clean MgO(100), ordered monolayer of the carboxylic acid C13H26O2 (R-COOH → RCOO* + H*, R = dodecyl, H* on a surface anion), 3.25 molecules per nm², 2 per cell by BEEF-vdW on rev-vdW-DF2 geometries (remark: this kind of calculation missed its lab check; such changes were mostly too negative) => WF shift vs. uncoated substrate (flat-band vacuum-level step) 0.87 eV